[EAM (force field)] θ-Al2Cu [I4/mcm], (100) face, 6.0 Å thick film: surface energy = 1.28 J/m2
[PW91] YSc2InN4 [I-4m2], (100) surface, 4.6 Å film (remark: doubtful: it includes the strain energy of another functional's geometry): surface energy = 0.89 J/m2